Computed values

We ran HSE06-D3(BJ)//r²SCAN+rVV10 on the reaction C5H9O2* + H2 → tBuCOOH + H* at a full inhibitor layer of pivalic acid (bound by tBuCOOH + OH* → C5H9O2* + H2O; 0.7 per nm²) on SiOCH, modeled as methylated amorphous SiO2 with 2.8 Si-CH3 and 1.4 OH per nm² (lateral cell area: 1.45 nm²) (remark: r2SCAN+rVV10 missed its lab check on layers' densities and losses; one patch of a glass that a learned potential made; the slab may have a lower form) and found that its energy barrier with respect to the adsorbed state is 1.76 eV, its ΔETS (vs. separated reactants) is 1.65 eV, its reaction energy with the products still adsorbed, referenced to the separated reactants is 0.70 eV, its reaction energy to the fully separated products, referenced to the separated reactants is 1.12 eV and its desorption energy E_des of the gas-phase product is 0.41 eV.

We ran RPBE//r²SCAN+rVV10 on the etch step (*Si)2(*SiH)CH + HCl(g) → (*Si)2CH2 + *SiHCl (HCl breaking the C-Si dimer bond; C in place of the reacting Si atom) on Si(100)-(2×1):H with one H per dimer atom (periodic slab with a lateral area of 1.18 nm²) (remark: r2SCAN+rVV10 missed its lab check on barriers) and found that its reaction barrier measured from the adsorbed initial state is 1.76 eV, its transition state energy ETS referenced to the free reactants is 1.86 eV, its activation energy of the reverse reaction is 3.19 eV and its ΔE‡_overall (maximum of Ej − Ei with state j after state i) is 1.86 eV.